Computed values

compound & method & remark & highest occupied level relative to the bulk valence band maximum [eV] & lowest empty level relative to the bulk conduction band minimum [eV] \\
\hline
the Σ5 (110)/(7-10)[001] asymmetric tilt grain boundary in diamond-cubic Si & PBEsol & from thin grains and few k-points, so it can be tenths of an eV off & -0.06 & 0.12 \\